Computed values

With HSE06 hybrid DFT, we obtain for Ru3Co3CuNi (space group Pmm2, #25) an average DOS within approximately ±0.4 eV of the Fermi level of 0.507 states/eV per atom, a near-EF spin polarization of 4.17 % and a max. atomic spin moment ms of 2.251 μB.